rev-vdW-DF2//r²SCAN+rVV10 run on clean TiN(100), hydridodimethylaluminium adsorbed on a full inhibitor layer of aniline (bound by aniline → C6H6N* + ½ H2; 4.5 per nm²), 1.78 nm² cell (remark: not checked against measurements) finished: adsorption energy for molecular (undissociated) adsorption, negative if favorable = -0.46 eV
r²SCAN+rVV10 run on non-crystalline HfO2 with 6.7 surface OH groups per square nanometer, tris(cyclopentadienyl)lanthanum adsorbed on a full inhibitor layer of butanethiol (bound by BuSH + OH* → C4H9S* + H2O; 3.3 per nm²), 1.19 nm² cell (remark: not checked against measurements; includes a rearrangement of the surface; one patch of a glass that a learned potential made) finished: adsorption energy for molecular (undissociated) adsorption, negative if favorable = -1.20 eV